Computed values

We ran DFT-r2SCAN on the point defect Va_Ga⁰ (next to 5 Ga) in SrCuGa₆ (P4/mmm) (32-atom cell) and found that its electronic density of states near the Fermi level (within about 0.4 eV) is 0.274 states/eV per atom.
When Mg₃Y₃PdGa₂ (P31m) is calculated with DFT-r2SCAN, the electronic density of states near the Fermi level (within about 0.4 eV) is 0.672 states/eV per atom.
We ran DFT (LDA) on a neutral C interstitial in SnSi4C2Ge3 (Cm) (30-atom cell) and found that its electronic density of states near the Fermi level (within about 0.4 eV) is 0.150 states/eV per atom.
We ran r2SCAN+D3(BJ)-ATM+SOC on Ir₂AuZn₄ (Cmmm) and found that its electronic density of states near the Fermi level (within about 0.4 eV) is 0.306 states/eV per atom.
When the point defect Pdᵢ⁰ in NaPdTl₂F₆ (I4/mmm) (30-atom cell) is calculated with rev-vdW-DF2, the electronic density of states near the Fermi level (within about 0.4 eV) is 0.311 states/eV per atom.
When Li substituting for Cu in CuFeCoGe2 (Pmma) (12.5% Li) is calculated with DFT-r2SCAN, the electronic density of states near the Fermi level (within about 0.4 eV) is 0.556 states/eV per atom.
We ran DFT-r2SCAN on Nb₄BC₇ (P6̄m2) and found that its electronic density of states near the Fermi level (within about 0.4 eV) is 0.339 states/eV per atom.
We ran DFT-HSE06 on the point defect Va_P⁰ in Sr₂Pd₅P₂ (P4/mmm) (36-atom cell) and found that its electronic density of states near the Fermi level (within about 0.4 eV) is 0.278 states/eV per atom.
We ran DFT-r2SCAN on the point defect Cᵢ⁰ in TaV₂W₃ (P4/mmm) (24-atom cell) and found that its electronic density of states near the Fermi level (within about 0.4 eV) is 0.655 states/eV per atom.
When Zr4Co4AlGa (C2/m) is calculated with DFT-PBEsol (remark: doubtful: it relaxed to a cell whose proportions differ from the given one's by over 8%), the electronic density of states near the Fermi level (within about 0.4 eV) is 0.943 states/eV per atom and the E_mix (ref. Zr₂Co₂Al and Zr₂Co₂Ga, both Immm) is -0.298 meV per atom.
We ran AM05 on InTe (Fm3̄m) (remark: doubtful: the k-mesh, or the interpolation on it, may be too coarse) and found that its electronic density of states near the Fermi level (within about 0.4 eV) is 0.459 states/eV per atom.
When the point defect Sb_N⁰ in Ga₄NP₂Sb (P3m1) (32-atom cell) is calculated with DFT-r2SCAN, the electronic density of states near the Fermi level (within about 0.4 eV) is 0.121 states/eV per atom.
When PtAg2Cu3 (Cm) is calculated with r2SCAN+SOC, the electronic density of states near the Fermi level (within about 0.4 eV) is 0.312 states/eV per atom.
When Sr₃Y₂Pt₄ (C2/m) is calculated with SG4, the electronic density of states near the Fermi level (within about 0.4 eV) is 0.562 states/eV per atom.
We ran DFT-PBEsol on the point defect Pd_W in WGe₂ (I4/mmm) (1 in 9) and found that its electronic density of states near the Fermi level (within about 0.4 eV) is 0.272 states/eV per atom.
When Y₅Zn₂Bi (I4/mcm) is calculated with DFT-PBEsol, the electronic density of states near the Fermi level (within about 0.4 eV) is 0.948 states/eV per atom.
When Co substituting for Ni in Sc5Ni2Sn (Fmmm) (1 in 8) is calculated with DFT-PBEsol, the electronic density of states near the Fermi level (within about 0.4 eV) is 1.163 states/eV per atom.
When TaWCo₄ (P3̄m1) is calculated with DFT-PBEsol, the electronic density of states near the Fermi level (within about 0.4 eV) is 1.469 states/eV per atom.
We ran DFT-PBEsol on ScTi₃In₃ (P6₃/m) and found that its electronic density of states near the Fermi level (within about 0.4 eV) is 1.023 states/eV per atom, its Hill shear modulus is 25.43 GPa, its aggregate Young's modulus Y (VRH) is 69.94 GPa, its single-crystal elastic constant C11 is 136.1 GPa, its single-crystal elastic constant C12 is 66.63 GPa and its single-crystal elastic constant C13 is 66.97 GPa.
When the point defect Ga_Zn in Ca₃Cu₂Zn₂Sb₄ (P3̄m1) (1 in 6) is calculated with DFT-HSE06, the electronic density of states near the Fermi level (within about 0.4 eV) is 0.109 states/eV per atom.
When HfTa₂Pt₂S₁₀ (P1̄) is calculated with HISS+SOC, the electronic density of states near the Fermi level (within about 0.4 eV) is 0.233 states/eV per atom.
When RuCu₈Al₃ (P3m1) is calculated with DFT-HSE06, the electronic density of states near the Fermi level (within about 0.4 eV) is 0.270 states/eV per atom.
When the point defect Cd_In (site 1 of 5) in Ca₃In₁₂Sn (P4/mmm) (1 in 24) is calculated with DFT-PBEsol, the electronic density of states near the Fermi level (within about 0.4 eV) is 0.472 states/eV per atom.
When Ti₄NbC₄ (I4/m) is calculated with HISS, the electronic density of states near the Fermi level (within about 0.4 eV) is 0.279 states/eV per atom.